DFT results

According to ωB97M-V//ωB97X-D3(BJ), gaseous HBr (name: hydrogen bromide) (remark: the ion is at best metastable) has a Br 4p weight in the excess-electron MO of the fragmented anion of 58 %, a H 1s weight in the excess-electron MO of the fragmented anion of 36 %, a portion of the attached electron's MO in the fragmented anion not spanned by the occupied free-atom shells of 5 % and an excess-electron orbital RMS radius, dissociated anion of 1.9 angstrom.